Q: What does r2SCAN+U+rVV10 give for TiIn₂NaBr₆ in P1̄, #2?
A: The nearest neighbours (Ti–Br) is 2.54 Å, the nearest neighbours (Na–Br) is 2.84 Å and the nearest neighbours (In–Br) is 3.23 Å.

Q: What does r2SCAN give for PaCa₅N₅ in C2/m, #12?
A: The nearest neighbours (Pa–N) is 2.31 Å and the nearest neighbours (Ca–N) is 2.40 Å.

Q: What does r2SCAN give for molybdenum borosilicide (T2)?
A: The nearest neighbours (B–B) is 2.04 Å, the nearest neighbours (Mo–B) is 2.32 Å and the nearest neighbours (Mo–Si) is 2.56 Å.

Task: estimate the r2SCAN+rVV10 result for BeGa2Te4 in I-4.
Answer: nearest neighbours (Be–Te) 2.47 Å and nearest neighbours (Ga–Te) 2.63 Å